## the gas-phase abstraction Ta(CH3O)5 + NH2 → Ta(CH3O)4(HCHO) + NH3
ωB97M-V//ωB97X-D3(BJ) results
remark: this method missed its lab check on transition metals' reaction enthalpies
ΔH of reaction at 298 K: -56.4 kJ mol⁻¹
Gibbs free energy of reaction at 100 °C and 1 bar: -58.3 kJ mol⁻¹
Gibbs free energy of reaction at 200 °C and 1 bar: -59.0 kJ mol⁻¹
Gibbs free energy of reaction at 300 °C and 1 bar: -59.7 kJ mol⁻¹
Gibbs free energy of reaction at 400 °C and 1 bar: -60.4 kJ mol⁻¹

## gas-phase H$_{2}$O activation by CuI through oxidative addition to yield CuH(OH)I
r2SCAN-D4//ωB97X-D3(BJ) results
remark: the same calculation in ωB97M-V missed its lab check on transition metals' reaction enthalpies; a species has a lower, rearranged form; a species is a high-lying triplet, not what would really form
ΔH of reaction at 298 K: 159.4 kJ mol⁻¹

## the gas-phase insertion InF3 + SiF2 → In(SiF3)F2
CCSD(T)//ωB97X-D3(BJ) results
ΔH of reaction at 298 K: -279.4 kJ mol⁻¹

## gas-phase reaction Ta(CH$_{3}$)$_{3}$(NH$_{2}$)Cl + NH$_{3}$ → Ta(CH$_{3}$)$_{3}$(NH$_{2}$)$_{2}$ + HCl
PW6B95-D3(BJ)//ωB97X-D3(BJ) results
remark: the same calculation in ωB97M-V missed its lab check on transition metals' reaction enthalpies
ΔH of reaction at 298 K: 90.9 kJ mol⁻¹

## the gas-phase protolysis W(NH2)3Br2 + NH3 → W(NH2)4Br + HBr
r2SCAN-D4//ωB97X-D3(BJ) results
remark: the same calculation in ωB97M-V missed its lab check on transition metals' reaction enthalpies; strong spin-orbit coupling is left out
ΔH of reaction at 298 K: 68.1 kJ mol⁻¹

## gas-phase reaction GeCl(NH$_{2}$)$_{3}$ + NH$_{3}$ → Ge(NH$_{2}$)$_{4}$ + HCl
PW6B95-D3(BJ)//ωB97X-D3(BJ) results
ΔH of reaction at 298 K: 66.9 kJ mol⁻¹

## the gas-phase reaction Zn(C2H5)2 → Zn(CH3CH) + C2H6
ωB97M-V//PBE0-D3(BJ) results
remark: not checked against measurements
molar reaction enthalpy at 298 K: 254.5 kJ mol⁻¹

## gas-phase oxidative addition Ru(tmm)(CO)2 + H2S → RuH(tmm)(SH)(CO)2, tmm: trimethylenemethane
PBE0-D3(BJ)//ωB97X-D3(BJ) results
remark: the same calculation in ωB97M-V missed its lab check on transition metals' reaction enthalpies; a species has a lower, rearranged form; a species is a high-lying triplet, not what would really form
ΔH of reaction at 298 K: 66.3 kJ mol⁻¹

## gas-phase reaction Ta(CH$_{3}$)$_{3}$Cl$_{2}$ + HI → Ta(CH$_{3}$)$_{3}$ClI + HCl
CCSD(T)//ωB97X-D3(BJ) results
remark: the same calculation in ωB97M-V missed its lab check on transition metals' reaction enthalpies
ΔH of reaction at 298 K: 17.2 kJ mol⁻¹

## gas-phase ligand exchange SiH2I2 + Al(N(CH3)2)3 → SiHI2N(CH3)2 + AlH(N(CH3)2)2
PW6B95-D3(BJ)//ωB97X-D3(BJ) results
remark: not checked against measurements
ΔH of reaction at 298 K: 4.7 kJ mol⁻¹

## gas-phase ligand exchange between Zr(C$_{2}$H$_{5}$)Cl$_{3}$ and Zn(C$_{2}$H$_{5}$)$_{2}$ to form Zr(C$_{2}$H$_{5}$)$_{2}$Cl$_{2}$ and Zn(C$_{2}$H$_{5}$)Cl
CCSD(T)//ωB97X-D3(BJ) results
remark: not checked against measurements
ΔH of reaction at 298 K: 35.7 kJ mol⁻¹

## gas-phase protolysis Pt(CH3)3Cp + CH3CH2OH → Pt(CH3CH2O)(CH3)2Cp + CH4
ωB97M-V//ωB97X-D3(BJ) results
remark: this method missed its lab check on transition metals' reaction enthalpies
ΔH of reaction at 298 K: 24.0 kJ mol⁻¹
Gibbs free energy of reaction at 100 °C and 1 bar: 39.9 kJ mol⁻¹
Gibbs free energy of reaction at 200 °C and 1 bar: 44.4 kJ mol⁻¹
Gibbs free energy of reaction at 300 °C and 1 bar: 49.0 kJ mol⁻¹
Gibbs free energy of reaction at 400 °C and 1 bar: 53.6 kJ mol⁻¹

## the gas-phase protolysis WH2(O)Cl2 + H2 → WH3(O)Cl + HCl
CCSD(T)//ωB97X-D3(BJ) results
remark: the same calculation in ωB97M-V missed its lab check on transition metals' reaction enthalpies
ΔH of reaction at 298 K: 87.2 kJ mol⁻¹

## gas-phase abstraction Rh(EtCp)(chd) + OH → Rh(cyclo[C(CHCH3)CHCHCHCH])(chd) + H2O, chd: 1,3-cyclohexadiene
PW6B95-D3(BJ)//ωB97X-D3(BJ) results
remark: the same calculation in ωB97M-V missed its lab check on transition metals' reaction enthalpies
ΔH of reaction at 298 K: -124.5 kJ mol⁻¹

## the gas-phase protolysis WH3F3 + H2 → WH4F2 + HF
r2SCAN-D4//ωB97X-D3(BJ) results
remark: the same calculation in ωB97M-V missed its lab check on transition metals' reaction enthalpies
ΔH of reaction at 298 K: 125.0 kJ mol⁻¹

## gas-phase ligand exchange between WH(CH$_{3}$)$_{5}$ and BH$_{3}$ to form WH$_{2}$(CH$_{3}$)$_{4}$ and BH$_{2}$CH$_{3}$
CCSD(T)//ωB97X-D3(BJ) results
remark: not checked against measurements
ΔH of reaction at 298 K: -56.3 kJ mol⁻¹

## the gas-phase protolysis Pt(CH3)2(NH2)Cp + NH3 → Pt(CH3)(NH2)2Cp + CH4
ωB97M-V//ωB97X-D3(BJ) results
remark: this method missed its lab check on transition metals' reaction enthalpies
ΔH of reaction at 298 K: 31.5 kJ mol⁻¹
Gibbs free energy of reaction at 100 °C and 1 bar: 37.6 kJ mol⁻¹
Gibbs free energy of reaction at 200 °C and 1 bar: 38.9 kJ mol⁻¹
Gibbs free energy of reaction at 300 °C and 1 bar: 40.3 kJ mol⁻¹
Gibbs free energy of reaction at 400 °C and 1 bar: 41.6 kJ mol⁻¹

## gas-phase reaction SiBr$_{2}$(OH)$_{2}$ + H$_{2}$O → SiBr(OH)$_{3}$ + HBr
r2SCAN-D4//ωB97X-D3(BJ) results
ΔH of reaction at 298 K: -28.2 kJ mol⁻¹

## the gas-phase reaction MoO2(acac)2 + SiH3NHSiH3 → MoO2(N(SiH3)2)(acac) + Hacac, second reactant: a molecular model of an imide bridge; surface modeled: silicon nitride; Hacac: acetylacetone (enol), acac: acetylacetonate
r2SCAN-D4//ωB97X-D3(BJ) results
remark: not checked against measurements
ΔH of reaction at 298 K: 49.5 kJ mol⁻¹

## gas-phase reaction PtF$_{6}$ + HBr → PtBrF$_{5}$ + HF
CCSD(T)//ωB97X-D3(BJ) results
remark: the same calculation in ωB97M-V missed its lab check on transition metals' reaction enthalpies; strong spin-orbit coupling is left out
ΔH of reaction at 298 K: -139.4 kJ mol⁻¹

## gas-phase reaction of the precursor Ir(acac)(cod) with the co-reactant CH$_{3}$CH$_{2}$I, giving Ir(C$_{2}$H$_{5}$)(acac)(cod)I by oxidative addition, acac: acetylacetonate, cod: 1,5-cyclooctadiene
ωB97M-V//ωB97X-D3(BJ) results
remark: this method missed its lab check on transition metals' reaction enthalpies
ΔH of reaction at 298 K: -52.5 kJ mol⁻¹
Gibbs free energy of reaction at 100 °C and 1 bar: 22.8 kJ mol⁻¹
Gibbs free energy of reaction at 200 °C and 1 bar: 43.2 kJ mol⁻¹
Gibbs free energy of reaction at 300 °C and 1 bar: 63.5 kJ mol⁻¹
Gibbs free energy of reaction at 400 °C and 1 bar: 83.7 kJ mol⁻¹

## gas-phase ligand exchange between PtHF$_{5}$ and SiH$_{4}$ to form PtH$_{2}$F$_{4}$ and SiH$_{3}$F
PW6B95-D3(BJ)//ωB97X-D3(BJ) results
remark: not checked against measurements; a species has a lower, rearranged form; strong spin-orbit coupling is left out
ΔH of reaction at 298 K: -574.8 kJ mol⁻¹

## the gas-phase ligand exchange WH3F3 + AlH3 → WH4F2 + AlH2F
PBE0-D3(BJ)//ωB97X-D3(BJ) results
remark: not checked against measurements
ΔH of reaction at 298 K: -68.4 kJ mol⁻¹

## the gas-phase silylation Cu(hfac)(cod) + SiH4 → Cu(SiH3)(cod) + Hhfac, Hhfac: hexafluoroacetylacetone (enol), cod: 1,5-cyclooctadiene, hfac: hexafluoroacetylacetonate
PBE0-D3(BJ)//ωB97X-D3(BJ) results
remark: not checked against measurements
ΔH of reaction at 298 K: 135.1 kJ mol⁻¹